First-principles data

According to r²SCAN, Zn diffusing by the vacancy mechanism in IrAl intermetallic (space group No. 221) (occupying the Ir lattice site, associated with a missing Ir atom) has a Q_Bader(Zn), lowest-energy state of -0.19 e, a magnetic moment of Zn in the lowest-energy state of 0 μ_B, a ground-state relaxation volume of -4.3 Å3, a shortest Zn–Al interatomic distance in the most stable configuration of 2.59 Å and a shortest Zn–Ir interatomic distance in the most stable configuration of 2.92 Å.
According to r²SCAN, the point defect S_Zn in cubic zinc sulfide (net charge +2 e) has a Bader charge of one Zn atom 3.7 Å from the defect center of 0.92 e, a mean Bader charge per atom for 2 Zn atoms lying 4.0 Å from the defect center of 0.95 e, a mean Bader charge per atom for 2 Zn atoms lying 4.1 Å from the defect center of 0.94 e, a mean Bader charge per atom for 2 S atoms lying 4.2 Å from the defect center of -0.93 e, a mean Bader charge per atom for 2 Zn atoms lying 4.6 Å from the defect center of 0.95 e and a Bader charge of one S atom 4.6 Å from the defect center of -0.93 e.
According to r²SCAN, an extra Zn atom in amorphous Ru50Zr50 (relaxed from the largest voids, mean over sites) (remark: a learned potential made the glass) has a net atomic charge of Zn from Bader analysis, saddle point of the easiest hop of -0.50 e, an atoms-in-molecules (AIM) volume of Zn at the saddle of the easiest diffusion jump of 16.5 Å3, a magnetic moment of Zn at the saddle point of the jump with the lowest migration barrier of 0 μ_B and a NN distance of Zn (saddle point, lowest-barrier hop) of 2.47 Å.
At the r²SCAN level, Zn diffusing by the vacancy mechanism in niobium carbide (space group No. 225) (occupying the Nb lattice site, associated with a missing Nb atom) shows a Q_Bader(Zn), lowest-energy state of 1.08 e, a magnetic moment of Zn in the lowest-energy state of 0 μ_B, a ground-state relaxation volume of -3.6 Å3 and a shortest Zn–C interatomic distance in the most stable configuration of 2.25 Å.